Relaxed structures from a DFT study of Sb on B's site in BAs (F-43m)

They can include metastable forms and reference structures, such as a clean host or a free molecule. Learned potentials proposed many of the starting structures, and made any amorphous part.

A periodic cell (As128B127Sb, charge +2), relaxed in r2SCAN:
256
Lattice="-9.5691 9.5691 9.5691 9.5691 -9.5691 9.5691 9.5691 9.5691 -9.5691" pbc="T T T"
As 8.374 8.376 -8.375
B 4.784 4.785 -4.784
B 7.17 7.171 -4.793
As 3.592 3.594 -3.577
As 10.772 5.932 -3.637
As 5.979 5.98 -3.589
As 8.371 8.373 -3.611
As 5.931 10.773 -3.637
B 9.555 7.11 -2.459
B 7.109 9.556 -2.459
B 4.785 2.388 -2.389
B 14.354 2.39 -2.388
B 7.17 4.776 -2.398
B 11.966 4.768 -2.397
B 4.775 7.171 -2.398
B 4.767 11.967 -2.397
B 2.388 14.355 -2.388
As 3.587 1.195 -1.193
As 8.375 1.194 -1.193
As 13.156 1.194 -1.194
As 1.194 3.588 -1.193
As 5.977 3.581 -1.194
As 10.767 3.578 -1.198
As 3.58 5.978 -1.194
As 8.371 5.958 -1.196
As 1.193 8.376 -1.193
As 5.957 8.373 -1.196
As 3.577 10.768 -1.198
As 1.193 13.157 -1.194
B -0.001 0 0.001
B 4.783 0 0.001
B 9.568 0 0.001
B 14.352 0 0.001
B 2.384 2.385 -0.001
B 7.175 2.388 0
B 11.961 2.388 0.001
B -0.001 4.785 0.001
B 4.756 4.758 -0.006
B 9.568 4.769 0.001
B 7.109 7.11 -0.012
B 2.387 7.176 0
B -0.001 9.569 0
B 4.767 9.569 0.001
B 2.387 11.962 0.001
B -0.001 14.354 0
As 3.587 -1.195 1.194
As 8.375 -1.194 1.194
As 13.156 -1.194 1.195
As 1.192 1.193 1.194
As 5.98 1.194 1.195
As 10.761 1.194 1.194
As 15.549 1.195 1.194
As -1.196 3.588 1.194
As 3.573 3.574 1.196
As 8.369 3.578 1.2
As 13.159 3.581 1.195
As 5.93 5.932 1.205
As 1.193 5.981 1.195
As 10.764 5.958 1.197
As -1.195 8.376 1.194
As 3.577 8.37 1.199
As 1.193 10.762 1.194
As 5.957 10.765 1.197
As -1.195 13.157 1.195
As 3.58 13.16 1.195
As 1.194 15.55 1.194
As 8.148 8.149 1.421
B 4.785 -2.388 2.39
B 9.567 -2.388 2.394
B 14.354 -2.39 2.389
B 2.392 0.001 2.388
B 7.183 0.001 2.386
B 11.953 -0.001 2.386
B 16.744 -0.001 2.388
B -0.001 2.393 2.388
B 4.782 2.389 2.389
B 9.569 2.388 2.394
B 14.351 2.388 2.39
B -2.389 4.786 2.39
B 2.388 4.783 2.389
B 7.17 4.768 2.398
B 11.966 4.776 2.399
B 0 7.184 2.386
B 4.766 7.172 2.398
B -2.389 9.568 2.394
B 2.387 9.57 2.394
B -0.002 11.954 2.386
B 4.775 11.967 2.399
B 2.387 14.352 2.39
B -0.002 16.745 2.388
B 9.58 7.11 2.46
B 7.109 9.582 2.46
As 8.373 -3.581 3.592
As 13.162 -3.578 3.594
As 1.198 -1.199 3.579
As 5.993 -1.196 3.575
As 10.763 -1.194 3.589
As 15.546 -1.195 3.581
As -1.2 1.199 3.579
As 3.59 1.195 3.581
As 8.373 1.194 3.589
As 13.142 1.195 3.575
As 1.193 3.591 3.581
As 5.974 3.578 3.594
As 10.763 3.581 3.592
As 8.364 5.932 3.638
As -1.197 5.995 3.575
As 3.577 5.975 3.594
As -3.582 8.374 3.592
As 1.193 8.374 3.589
As 5.93 8.365 3.638
As -1.195 10.764 3.589
As 3.58 10.764 3.592
As 1.194 13.144 3.575
As -3.579 13.163 3.594
As -1.196 15.547 3.581
B 4.784 -4.785 4.785
B 9.562 -4.758 4.812
B 2.396 -2.398 4.768
B 7.178 -2.388 4.784
B 11.956 -2.39 4.786
B -0.001 0 4.769
B 4.81 0.006 4.758
B 9.568 0 4.785
B 14.326 -0.006 4.758
B -2.399 2.397 4.768
B 2.397 2.398 4.776
B 7.18 2.389 4.787
B 11.958 2.388 4.784
B -4.786 4.785 4.785
B 0.005 4.811 4.758
B 4.783 4.784 4.785
B 9.574 4.758 4.812
B -2.389 7.18 4.784
B 2.388 7.181 4.787
B 7.17 7.171 4.802
B -4.759 9.563 4.812
B -0.001 9.569 4.785
B 4.756 9.575 4.812
B -2.391 11.957 4.787
B 2.387 11.959 4.784
B -0.007 14.327 4.758
As 3.636 -1.204 5.932
As -1.205 3.637 5.932
As 8.373 -5.978 5.989
As 5.99 -3.594 5.976
As 10.763 -3.575 5.995
As 8.374 -1.195 5.981
As 13.149 -1.195 5.978
As 1.195 1.196 5.958
As 5.987 1.195 5.979
As 10.762 1.195 5.981
As 3.588 3.589 5.98
As 8.372 3.574 5.995
As 13.146 3.594 5.976
As -3.595 5.991 5.976
As 1.194 5.988 5.979
As 5.974 5.975 5.992
As 10.763 5.978 5.989
As -5.979 8.374 5.989
As -1.196 8.375 5.982
As 3.573 8.373 5.995
As 8.369 8.37 5.992
As -3.576 10.765 5.995
As 1.194 10.763 5.982
As 5.977 10.764 5.989
As 3.593 13.147 5.976
As -1.196 13.15 5.979
B 2.458 0.013 7.11
B 0.011 2.459 7.11
B 9.567 -7.176 7.182
B 7.178 -4.786 7.181
B 11.956 -4.783 7.18
B 4.8 -2.398 7.172
B 9.567 -2.385 7.184
B 7.18 0.001 7.176
B 11.956 -0.001 7.176
B 4.792 2.398 7.171
B 9.569 2.385 7.184
B -2.399 4.801 7.172
B 2.397 4.793 7.171
B 7.18 4.783 7.18
B -4.787 7.179 7.181
B 0 7.181 7.177
B 4.782 7.181 7.18
B 9.569 7.176 7.182
B -7.177 9.568 7.182
B -2.386 9.568 7.185
B 2.384 9.57 7.184
B 7.175 9.57 7.182
B -0.002 11.957 7.177
As 1.419 -1.42 8.15
As -1.421 1.42 8.15
As 8.374 -8.376 8.376
As 5.993 -5.995 8.374
As 3.636 -3.637 8.366
As 8.374 -3.588 8.375
As 5.99 -1.199 8.371
As 3.61 1.196 8.373
As 8.374 1.193 8.376
As -3.639 3.637 8.366
As 1.195 3.611 8.373
As 5.987 3.591 8.375
As -5.996 5.995 8.374
As -1.2 5.991 8.371
As 3.59 5.988 8.375
As 8.373 5.981 8.376
As -8.377 8.376 8.376
As -3.589 8.375 8.375
As 1.192 8.375 8.376
As 5.98 8.374 8.376
B 7.183 -7.184 9.571
B 4.81 -4.811 9.576
B 2.458 -2.459 9.582
B 7.18 -2.393 9.57
Sb -0.001 0 9.57
B 4.799 0 9.57
B 7.18 2.393 9.569
B -2.46 2.459 9.582
B 2.458 2.459 9.557
B -4.812 4.811 9.576
B -0.001 4.8 9.57
B 4.81 4.811 9.563
B -7.185 7.184 9.571
B -2.394 7.181 9.57
B 2.392 7.181 9.569
B 7.183 7.184 9.568
As 5.987 -3.591 10.764
As 3.61 -1.196 10.766
As 5.99 1.199 10.769
As -1.198 3.611 10.766
As 3.636 3.637 10.774
As -3.592 5.988 10.764
As 1.198 5.991 10.769
As 5.993 5.994 10.765
As 1.419 1.42 10.99
B 4.792 -2.398 11.968
B 2.458 -0.013 12.029
B 4.8 2.397 11.967
B -0.014 2.459 12.029
B -2.399 4.793 11.968
B 2.396 4.801 11.967
B 7.178 4.786 11.958
As 5.974 -5.975 13.148
As -5.977 5.975 13.148
As 3.588 -3.589 13.159
As 1.195 -1.196 13.181
As -1.198 1.196 13.181
As 3.636 1.204 13.207
As -3.59 3.589 13.159
As 1.203 3.637 13.207
B 2.397 -2.398 14.363
B -0.001 0 14.37
B -2.399 2.398 14.363
B 2.396 2.397 14.371
As 1.198 1.199 15.561

A periodic cell (As128B127Sb, charge +1, net moment 1 μB), relaxed in r2SCAN:
256
Lattice="-9.5691 9.5691 9.5691 9.5691 -9.5691 9.5691 9.5691 9.5691 -9.5691" pbc="T T T"
As 8.124 8.125 -8.125
B 9.575 7.109 -7.109
B 7.108 9.576 -7.109
As 8.367 5.931 -5.931
As 5.931 8.368 -5.931
B 4.783 4.784 -4.783
B 9.572 4.755 -4.755
B 7.17 7.171 -4.768
B 4.754 9.573 -4.755
As 3.587 3.588 -3.588
As 8.373 3.573 -3.572
As 13.146 3.593 -3.593
As 5.975 5.976 -3.578
As 10.763 5.978 -3.581
As 3.572 8.374 -3.573
As 8.37 8.371 -3.58
As 5.977 10.764 -3.581
As 3.592 13.148 -3.593
B 4.791 2.396 -2.396
B 9.569 2.384 -2.383
B 14.337 2.398 -2.397
B 2.395 4.792 -2.396
B 7.179 4.782 -2.389
B 11.957 4.787 -2.388
B 4.781 7.18 -2.389
B 9.569 7.177 -2.389
B 2.383 9.57 -2.384
B 7.176 9.57 -2.389
B 4.786 11.958 -2.388
B 2.397 14.338 -2.397
As 3.603 1.198 -1.197
As 8.374 1.193 -1.192
As 13.149 1.198 -1.198
As 1.196 3.604 -1.197
As 5.986 3.591 -1.194
As 10.762 3.588 -1.194
As 3.59 5.987 -1.194
As 8.373 5.981 -1.194
As 1.192 8.375 -1.192
As 5.98 8.374 -1.194
As 3.587 10.764 -1.194
As 1.197 13.15 -1.198
Sb -0.001 0.002 0
B 4.794 0 0.001
B 9.568 0 0
B 14.341 0 0
B 7.179 2.392 0
B 11.957 2.392 0.001
B 2.459 2.46 -0.007
B -0.001 4.796 0.001
B 4.813 4.814 -0.004
B 9.568 4.785 0
B 2.391 7.18 0
B 7.184 7.185 0
B -0.001 9.569 0
B 4.783 9.569 0
B 2.391 11.958 0.001
B -0.001 14.343 0
As 3.603 -1.198 1.198
As 8.374 -1.193 1.193
As 13.149 -1.198 1.199
As 5.987 1.198 1.199
As 10.762 1.193 1.193
As 15.533 1.198 1.198
As -1.199 3.604 1.198
As 3.637 3.638 1.202
As 8.373 3.588 1.195
As 13.15 3.591 1.195
As 1.197 5.988 1.199
As 5.995 5.996 1.195
As 10.763 5.981 1.195
As -1.194 8.375 1.193
As 3.587 8.375 1.195
As 8.375 8.376 1.195
As 1.192 10.763 1.193
As 5.98 10.764 1.195
As -1.199 13.15 1.199
As 3.59 13.151 1.195
As 1.196 15.534 1.198
As 1.445 1.445 1.446
B 4.791 -2.396 2.397
B 9.569 -2.384 2.384
B 14.337 -2.398 2.398
B 7.179 -0.001 2.393
B 11.957 0 2.393
B 4.799 2.398 2.398
B 9.567 2.384 2.384
B 14.345 2.396 2.397
B -2.397 4.792 2.397
B 2.397 4.8 2.398
B 7.179 4.787 2.389
B 11.957 4.782 2.39
B -0.002 7.18 2.393
B 4.786 7.18 2.389
B 9.568 7.177 2.39
B -2.385 9.57 2.384
B 2.383 9.568 2.384
B 7.176 9.569 2.389
B -0.001 11.958 2.393
B 4.781 11.958 2.389
B -2.399 14.338 2.398
B 2.395 14.346 2.397
B 2.459 -0.008 2.461
B -0.008 2.46 2.461
As 3.587 -3.588 3.589
As 8.373 -3.573 3.573
As 13.146 -3.593 3.593
As 1.196 -1.198 3.604
As 5.986 -1.195 3.592
As 10.762 -1.195 3.588
As -1.199 1.197 3.604
As 3.637 1.201 3.638
As 8.373 1.195 3.588
As 13.15 1.195 3.592
As -3.589 3.588 3.589
As 1.2 3.638 3.638
As 5.99 3.593 3.594
As 10.763 3.573 3.573
As -1.196 5.987 3.592
As 3.592 5.991 3.594
As 8.373 5.978 3.582
As -3.574 8.374 3.574
As 1.194 8.375 3.588
As 5.977 8.375 3.582
As -1.196 10.764 3.588
As 3.572 10.764 3.573
As -3.594 13.148 3.594
As 1.193 13.151 3.592
B 4.783 -4.784 4.784
B 9.572 -4.755 4.755
B 2.395 -2.396 4.792
B 7.179 -2.389 4.783
B 11.957 -2.389 4.787
B -0.001 0 4.796
B 4.813 -0.004 4.815
B 9.568 0 4.785
B -2.397 2.396 4.792
B 2.397 2.398 4.801
B 7.179 2.389 4.787
B 11.957 2.389 4.783
B -4.785 4.784 4.784
B -0.005 4.814 4.815
B 4.784 4.785 4.786
B 9.564 4.755 4.756
B -2.39 7.18 4.783
B 2.388 7.18 4.787
B 7.172 7.173 4.778
B -4.756 9.573 4.756
B -0.001 9.569 4.785
B 4.754 9.565 4.755
B -2.39 11.958 4.787
B 2.388 11.958 4.783
As 8.367 -5.931 5.932
As 10.769 5.932 5.932
As -5.933 8.368 5.932
As 5.93 10.771 5.932
As 5.975 -3.578 5.976
As 10.763 -3.582 5.978
As 3.59 -1.195 5.988
As 8.373 -1.195 5.982
As 1.197 1.198 5.989
As 5.995 1.195 5.997
As 10.763 1.194 5.982
As -1.196 3.591 5.988
As 3.592 3.593 5.991
As 8.373 3.582 5.978
As -3.58 5.976 5.976
As 1.194 5.996 5.997
As 5.98 5.981 5.981
As -1.196 8.374 5.982
As 3.581 8.375 5.978
As 8.37 8.371 5.965
As -3.583 10.764 5.978
As 1.193 10.764 5.982
B 9.575 -7.109 7.109
B 9.561 7.109 7.109
B -7.11 9.576 7.109
B 7.107 9.562 7.109
B 7.17 -4.769 7.172
B 4.781 -2.389 7.181
B 9.569 -2.389 7.177
B 2.391 -0.001 7.181
B 7.184 -0.001 7.186
B -0.002 2.392 7.18
B 4.786 2.389 7.181
B 9.568 2.389 7.177
B -2.39 4.782 7.181
B 2.388 4.787 7.18
B 7.172 4.777 7.173
B -4.77 7.171 7.172
B -0.002 7.185 7.186
B 4.776 7.173 7.173
B -2.39 9.57 7.177
B 2.388 9.569 7.177
As 8.122 -8.124 8.124
As -8.127 8.125 8.126
As 5.93 -5.931 8.368
As 3.572 -3.573 8.375
As 8.37 -3.581 8.371
As 1.192 -1.193 8.375
As 5.98 -1.194 8.375
As -1.194 1.193 8.375
As 3.587 1.195 8.375
As 8.375 1.194 8.377
As -3.574 3.573 8.375
As 1.194 3.588 8.375
As 5.977 3.582 8.375
As -5.933 5.932 8.368
As -1.196 5.981 8.375
As 3.581 5.978 8.375
As 8.37 5.965 8.372
As -3.582 8.371 8.371
As 1.193 8.376 8.377
As 5.964 8.371 8.372
B 7.107 -7.109 9.577
B 4.754 -4.755 9.574
B 2.383 -2.384 9.57
B 7.176 -2.389 9.57
B -0.001 0 9.57
B 4.783 0 9.57
B -2.385 2.384 9.57
B 2.383 2.384 9.569
B 7.176 2.389 9.569
B -4.756 4.755 9.574
B -0.001 4.785 9.569
B 4.754 4.755 9.565
B -7.11 7.109 9.577
B 7.108 7.109 9.562
B -2.39 7.177 9.57
B 2.388 7.177 9.569
As 5.977 -3.582 10.764
As 3.587 -1.195 10.764
As 1.192 1.193 10.764
As 5.98 1.195 10.764
As -1.196 3.588 10.764
As 3.572 3.573 10.764
As 5.93 5.931 10.771
As -3.583 5.978 10.764
As 1.193 5.981 10.764
B 4.786 -2.389 11.959
B 2.391 0.001 11.959
B -0.001 2.392 11.959
B 4.781 2.389 11.958
B -2.39 4.787 11.959
B 2.388 4.782 11.958
As 3.592 -3.593 13.148
As -3.594 3.593 13.148
As 1.197 -1.198 13.15
As -1.199 1.198 13.15
As 3.59 1.195 13.151
As 1.193 3.591 13.151
B 2.397 -2.398 14.338
B -0.001 0 14.343
B -2.399 2.398 14.338
B 2.395 2.396 14.347
As 1.196 1.198 15.535

A periodic cell (As128B127Sb), relaxed in r2SCAN:
256
Lattice="-9.5691 9.5691 9.5691 9.5691 -9.5691 9.5691 9.5691 9.5691 -9.5691" pbc="T T T"
Sb 9.446 9.447 -9.447
As 7.922 7.923 -7.923
B 9.579 7.092 -7.091
B 7.091 9.58 -7.091
As 13.154 5.982 -5.982
As 5.981 13.155 -5.982
As 8.368 5.914 -5.914
As 5.913 8.369 -5.914
B 4.783 4.784 -4.784
B 7.166 7.167 -4.761
B 9.566 9.567 -4.78
B 9.571 4.737 -4.737
B 4.736 9.572 -4.737
As 3.589 3.59 -3.59
As 8.374 3.563 -3.562
As 13.149 3.592 -3.592
As 5.974 5.976 -3.572
As 10.763 5.975 -3.581
As 3.561 8.375 -3.562
As 8.368 8.369 -3.582
As 5.974 10.764 -3.582
As 3.591 13.15 -3.592
B 4.794 2.398 -2.397
B 9.569 2.377 -2.377
B 14.341 2.397 -2.397
B 2.396 4.795 -2.397
B 7.179 4.779 -2.385
B 11.959 4.787 -2.388
B 4.778 7.18 -2.385
B 9.569 7.176 -2.39
B 2.376 9.57 -2.377
B 7.175 9.57 -2.39
B 4.786 11.96 -2.388
B 2.396 14.342 -2.397
As 3.606 1.203 -1.202
As 8.375 1.188 -1.188
As 13.155 1.196 -1.195
As 1.202 3.607 -1.203
As 5.987 3.591 -1.192
As 10.764 3.586 -1.193
As 3.59 5.989 -1.192
As 8.374 5.981 -1.194
As 1.187 8.376 -1.188
As 5.98 8.375 -1.194
As 10.761 8.375 -1.195
As 3.585 10.766 -1.193
As 8.373 10.762 -1.195
As 1.195 13.156 -1.195
B 4.793 0.002 -0.002
B 9.569 -0.003 0.003
B 14.349 -0.002 0.003
B 7.179 2.392 0.002
B 11.96 2.391 0.001
B 2.46 2.461 -0.014
B 0.001 4.794 -0.002
B 4.813 4.814 -0.001
B 9.569 4.784 0.001
B 2.39 7.18 0.002
B 7.184 7.185 0
B -0.004 9.57 0.003
B 4.783 9.57 0.001
B 9.565 9.567 0
B 2.39 11.961 0.001
B -0.003 14.35 0.003
As 3.596 -1.194 1.194
As 8.374 -1.194 1.194
As 13.15 -1.2 1.201
As 5.986 1.199 1.198
As 10.764 1.193 1.195
As 15.546 1.197 1.197
As -1.195 3.597 1.194
As 3.634 3.635 1.197
As 8.374 3.589 1.196
As 13.152 3.589 1.197
As 1.197 5.987 1.198
As 5.996 5.997 1.195
As 10.764 5.982 1.195
As -1.195 8.375 1.194
As 3.587 8.375 1.196
As 8.374 8.375 1.195
As 1.192 10.765 1.195
As 5.981 10.765 1.195
As -1.201 13.152 1.201
As 3.588 13.154 1.197
As 1.196 15.547 1.197
As 1.418 1.419 1.382
B 4.786 -2.393 2.393
B 9.569 -2.384 2.384
B 14.329 -2.402 2.403
B 2.45 0.006 2.445
B 7.178 0 2.392
B 11.958 0.001 2.393
B 4.798 2.4 2.397
B 9.568 2.386 2.386
B 14.349 2.393 2.393
B 0.005 2.451 2.445
B -2.394 4.787 2.393
B 2.399 4.799 2.397
B 7.18 4.789 2.391
B 11.958 4.783 2.39
B -0.001 7.179 2.392
B 4.788 7.181 2.391
B 9.568 7.177 2.39
B -2.385 9.57 2.384
B 2.385 9.569 2.386
B 7.176 9.569 2.39
B 0 11.96 2.393
B 4.782 11.96 2.39
B -2.403 14.33 2.403
B 2.392 14.35 2.394
As 8.373 -3.572 3.573
As 13.141 -3.594 3.594
As 1.196 -1.197 3.592
As 5.983 -1.194 3.589
As 10.763 -1.194 3.588
As -1.198 1.197 3.592
As 3.628 1.203 3.627
As 8.373 1.196 3.588
As 13.15 1.195 3.595
As 1.202 3.629 3.627
As 5.989 3.594 3.592
As 10.762 3.577 3.577
As -1.195 5.984 3.589
As 3.593 5.99 3.592
As 8.374 5.98 3.585
As -3.573 8.374 3.573
As 1.195 8.374 3.588
As 5.979 8.375 3.585
As -1.195 10.764 3.588
As 3.576 10.763 3.577
As -3.595 13.142 3.594
As 1.193 13.151 3.595
B 4.782 -4.782 4.783
B 9.57 -4.755 4.755
B 2.392 -2.393 4.789
B 7.178 -2.388 4.781
B 11.953 -2.389 4.791
B 4.807 -0.002 4.808
B 9.568 0.001 4.785
B -2.394 2.393 4.788
B 2.396 2.397 4.797
B 7.179 2.39 4.786
B 11.957 2.391 4.782
B -4.783 4.783 4.783
B -0.004 4.808 4.808
B 4.786 4.787 4.786
B 9.566 4.762 4.762
B -2.389 7.179 4.781
B 2.389 7.18 4.786
B 7.175 7.176 4.782
B -4.756 9.571 4.755
B 0 9.569 4.785
B 4.761 9.567 4.762
B -2.39 11.954 4.791
B 2.39 11.958 4.782
As 8.371 -5.934 5.934
As 10.771 5.942 5.94
As -5.935 8.372 5.934
As 5.941 10.772 5.94
As 5.976 -3.579 5.975
As 10.761 -3.581 5.978
As 3.588 -1.196 5.985
As 8.372 -1.194 5.981
As 1.195 1.196 5.983
As 5.992 1.194 5.992
As 10.762 1.197 5.983
As -1.197 3.589 5.985
As 3.591 3.592 5.988
As 8.372 3.584 5.98
As -3.58 5.977 5.975
As 1.193 5.993 5.992
As 5.981 5.982 5.984
As -1.195 8.373 5.981
As 3.583 8.373 5.98
As 8.374 8.376 5.972
As -3.582 10.762 5.978
As 1.195 10.763 5.983
B 9.582 -7.108 7.109
B 9.574 7.125 7.119
B -7.11 9.583 7.109
B 7.124 9.575 7.119
B 7.171 -4.77 7.17
B 4.782 -2.389 7.179
B 9.566 -2.389 7.178
B 2.39 -0.001 7.178
B 7.183 0 7.184
B -0.002 2.391 7.178
B 4.786 2.389 7.178
B 9.567 2.392 7.178
B -2.39 4.783 7.179
B 2.388 4.787 7.178
B 7.175 4.781 7.177
B -4.771 7.173 7.17
B -0.001 7.184 7.184
B 4.78 7.176 7.177
B -2.39 9.568 7.178
B 2.391 9.568 7.178
As 8.187 -8.15 8.151
As -8.152 8.188 8.151
As 5.941 -5.94 8.367
As 3.576 -3.576 8.375
As 8.37 -3.582 8.371
As 5.981 -1.195 8.374
As 3.585 1.194 8.373
As 8.373 1.196 8.376
As -3.578 3.577 8.375
As 1.193 3.586 8.373
As 5.974 3.582 8.375
As -5.941 5.942 8.367
As -1.196 5.982 8.374
As 3.581 5.975 8.375
As 8.371 5.978 8.372
As -3.583 8.371 8.371
As 1.195 8.375 8.376
As 5.977 8.372 8.372
B 7.124 -7.119 9.563
B 4.761 -4.761 9.572
B 2.385 -2.385 9.57
B 7.176 -2.39 9.57
B 4.783 0 9.568
B -2.387 2.386 9.57
B 2.376 2.377 9.569
B 7.175 2.391 9.569
B 4.736 4.737 9.566
B -4.762 4.762 9.572
B -0.002 4.784 9.568
B -7.12 7.125 9.563
B 7.091 7.092 9.559
B -2.391 7.177 9.57
B 2.389 7.176 9.569
As 5.979 -3.585 10.764
As 3.587 -1.196 10.763
As 1.187 1.188 10.763
As 5.98 1.195 10.763
As -1.197 3.589 10.763
As 3.561 3.563 10.763
As 5.913 5.914 10.77
As -3.586 5.98 10.764
As 1.194 5.981 10.763
B 4.788 -2.39 11.957
B 2.39 -0.002 11.958
B -0.003 2.392 11.958
B 4.778 2.385 11.958
B -2.391 4.789 11.957
B 2.384 4.779 11.958
As 3.593 -3.592 13.149
As -3.593 3.594 13.149
As 1.197 -1.198 13.152
As -1.199 1.199 13.152
As 3.59 1.193 13.15
As 1.192 3.591 13.15
B 2.399 -2.396 14.34
B 0.001 0.002 14.344
B -2.398 2.4 14.34
B 2.396 2.398 14.343
As 1.202 1.203 15.531
